Computed values

crystal & method & remark & n-type Schottky barrier [eV] & p-type Schottky barrier [eV] \\
\hline
Cmcm YGe(010) on Pnma Sb2Se3(101) & r²SCAN+rVV10 with HSE06 band edges & this method failed a lab check: a barrier's change between two metals on one substrate & 0.75 & 0.59 \\